At the r²SCAN+rVV10 level, hafnium zirconium vanadium telluride (HfZrVTe6) in #8 shows a cell volume per atom of 29 Å^3/atom. At the LDA level, C14H22CuN4 in #2 (at 0.5 GPa) (remark: doubtful) shows a directionally averaged hole effective mass (harmonic mean) of 6.399 m0.